{"compound": "clean (100)-oriented TiN surface", "system": "surface Ti atom (bonded to 5 N, and to N of the adsorbate; 0.2 Å above the adsorbate-free surface's top heavy atom) beside the adsorbed product of the step Zr(NMe2)4 → Zr(NMe2)3* + NMe2*, adsorbate coverage of 0.86 per nm²", "method": "r²SCAN on r²SCAN+rVV10 geometries", "remark": "the program warned about the relaxation's electronic state; the product may have lower forms", "ground-state Bader charge of Ti [e]": 1.96, "final-state Bader charge of Ti, including the core-hole charge [e]": 1.59}